Computed values

wurtzite GaN in P63mc, Ca on Ga's site next to Mn on Ga's site, charge -1, spin 2, about Cs symmetry, nucleus: Ga with 4 N at 1.91 to 1.97 Å, 3.22 Å from the atom with the most spin, mean of 2 alike; PBEsol on HSE06 geometries (remark: the isotropic part lacks core polarization); ⁶⁹Ga isotropic hyperfine coupling: 32.6 MHz; ⁶⁹Ga anisotropic hyperfine parameter b (A∥ = a + 2b): 1.97 MHz